Calculated properties

crystal & case & functional & remark & total energy of the two-hydroxyl configuration minus that of the molecular configuration [eV] \\
\hline
one added water molecule (whole or as two hydroxyls) in amorphous InGaZnO4 (cooled at 270 K/ps) & at a site beside a void where it rests at charge 0 as two hydroxyls, with O bonded to Ga at 1.97 Å, In at 2.31 Å, In at 2.33 Å, and O bonded to Ga at 1.94 Å, In at 2.22 Å & HISS & a learned potential made the glass; not checked against measurements, and a related check on crystals missed; one site in one model & -0.50 \\
interstitial H2O (molecular or as 2 OH) in a-In-Ga-Zn-O with In:Ga:Zn = 4:2:3 & at a site beside a void where it rests at charge 0 as two hydroxyls, with O bonded to Zn at 2.00 Å, In at 2.28 Å, In at 2.30 Å, and O bonded to Ga at 1.92 Å, In at 2.25 Å & r2SCAN meta-GGA & a learned potential made the glass; not checked against measurements, and a related check on crystals missed; one site in one model & -0.89 \\
interstitial H2O (molecular or as 2 OH) in a-In-Ga-Zn-O with In:Ga:Zn = 3:1:1 & at a site beside a void where it rests at charge 0 as two hydroxyls, with O bonded to Ga at 1.89 Å, In at 2.23 Å, and O bonded to Ga at 1.97 Å, In at 2.23 Å & HSE06 hybrid DFT & a learned potential made the glass; not checked against measurements, and a related check on crystals missed; one site in one model & -0.27 \\
one added water molecule (whole or as two hydroxyls) in amorphous In-Ga oxide (In:Ga = 3:1) & at a site beside a void where it rests at charge 0 as two hydroxyls, with O bonded to Ga at 1.97 Å, In at 2.23 Å, In at 2.63 Å, and O bonded to Ga at 1.91 Å, In at 2.28 Å & HSE06 hybrid DFT & a learned potential made the glass; not checked against measurements, and a related check on crystals missed; one site in one model & -0.86 \\
one added water molecule (whole or as two hydroxyls) in amorphous In-Zn oxide (In:Zn = 5:1) & mean of void-adjacent sites & HSE06 hybrid DFT & a learned potential made the glass; not checked against measurements, and a related check on crystals missed & -0.72 \\
one added water molecule (whole or as two hydroxyls) in amorphous In-Ga oxide (In:Ga = 1:5) & at a site beside a void where it rests at charge 0 as two hydroxyls, with O bonded to Ga at 1.85 Å, Ga at 2.17 Å, and O bonded to Ga at 1.87 Å, Ga at 1.94 Å & HSE06 hybrid DFT & a learned potential made the glass; not checked against measurements, and a related check on crystals missed; one site in one model & -0.10 \\
interstitial H2O (molecular or as 2 OH) in a-In-Ga-Zn-O with In:Ga:Zn = 5:1:6 & at a site beside a void where it rests at charge 0 as two hydroxyls, with O bonded to In at 2.18 Å, In at 2.29 Å, In at 2.34 Å, and O bonded to Zn at 1.98 Å, In at 2.18 Å & HISS & a learned potential made the glass; not checked against measurements, and a related check on crystals missed; one site in one model; includes a lasting rearrangement of the glass & -0.52 \\
one added water molecule (whole or as two hydroxyls) in amorphous Ga-Zn oxide (Ga:Zn = 2:1) & at a site beside a void where it rests at charge 0 as two hydroxyls, with O bonded to Zn at 1.99 Å, Zn at 2.00 Å, Zn at 2.18 Å, and O bonded to Zn at 2.01 Å, Zn at 2.04 Å, Ga at 2.12 Å & HSE06 (relaxed in HSE06) & a learned potential made the glass; not checked against measurements, and a related check on crystals missed; one site in one model & -1.01 \\
one added water molecule (whole or as two hydroxyls) in amorphous In-Zn oxide (In:Zn = 1:3) & at a site beside a void where it rests at charge 0 as two hydroxyls, with O bonded to Zn at 1.96 Å, Zn at 2.08 Å, Zn at 2.48 Å, and O bonded to Zn at 2.07 Å, In at 2.16 Å, Zn at 2.37 Å & HISS & a learned potential made the glass; not checked against measurements, and a related check on crystals missed; one site in one model & -0.66 \\
interstitial H2O (molecular or as 2 OH) in a-In-Ga-Zn-O with In:Ga:Zn = 2:1:2 & at a site beside a void where it rests at charge 0 as two hydroxyls, with O bonded to In at 2.19 Å, Zn at 2.24 Å, In at 2.28 Å, and O bonded to Zn at 2.07 Å, Zn at 2.15 Å, In at 2.23 Å & HSE06 (relaxed in HSE06) & a learned potential made the glass; not checked against measurements, and a related check on crystals missed; one site in one model & -0.06 \\
interstitial H2O (molecular or as 2 OH) in a-In-Ga-Zn-O with In:Ga:Zn = 10:1:1 & at a site beside a void where it rests at charge 0 as two hydroxyls, with O bonded to In at 2.18 Å, In at 2.29 Å, In at 2.45 Å, and O bonded to Zn at 2.07 Å, In at 2.29 Å, In at 2.44 Å & HSE06 hybrid DFT & a learned potential made the glass; not checked against measurements, and a related check on crystals missed; one site in one model; includes a lasting rearrangement of the glass & -0.75 \\
interstitial H2O (molecular or as 2 OH) in a-In-Ga-Zn-O with In:Ga:Zn = 1:3:2 & at a site beside a void where it rests at charge 0 as two hydroxyls, with O bonded to Zn at 2.09 Å, In at 2.27 Å, In at 2.31 Å, and O bonded to Ga at 2.00 Å, Ga at 2.05 Å & DD-PBE0 & a learned potential made the glass; not checked against measurements, and a related check on crystals missed; one site in one model & -0.04 \\